Within harmonic transition-state theory on r2SCAN+rVV10//rev-vdW-DF2, the reaction cyclo[CH2CH2CH2CHCHCH]* → chd* + H* on Ru(10-15) (chd: 1,3-cyclohexadiene) (remark: the same calculation in rev-vdW-DF2 missed its lab check on barriers) is found to have a log10(k_f/s⁻¹) at 200 °C of 12.6, a log10(k_f/s⁻¹) at 300 °C of 12.7, a log10(k_f/s⁻¹) at 400 °C of 12.8 and a log10(k_rev/s⁻¹) at 300 °C, per site at unit coverages of 6.5.